crystal	symmetry	functional	remark	result
ordered SbSe₀.₅S₁.₅	Cm	r²SCAN+D3(BJ)	-	directionally averaged hole effective mass (harmonic mean) 0.337 mₑ; excess enthalpy over a mechanical mixture of C2/m SbSe₂ and C2/m SbS₂ -0.921 meV per atom
TlCdSbCl6	P312	SCAN	-	directionally averaged hole effective mass (harmonic mean) 1.790 mₑ
GeAsSe	C2/m	optB86b-vdW	-	directionally averaged hole effective mass (harmonic mean) 0.396 mₑ
LuScH₂O₂Se₂	Pm	r2SCAN	doubtful	directionally averaged hole effective mass (harmonic mean) 0.713 mₑ